Computed values

(010)-oriented triclinic Fe3Al2Si3 surface in #2 / RPBE (remark: on (010), next to Fe) / barrier to splitting gaseous CH4 in RPBE 0.912 eV / transition-state energy for splitting CH4 in RPBE 0.91 eV
(111)-oriented cubic neodymium iridate surface in #227 / RPBE (remark: on the first side of (111), C next to Ir, H to Ir and O) / barrier to splitting gaseous CH4 in RPBE 0.965 eV / transition-state energy for splitting CH4 in RPBE 0.96 eV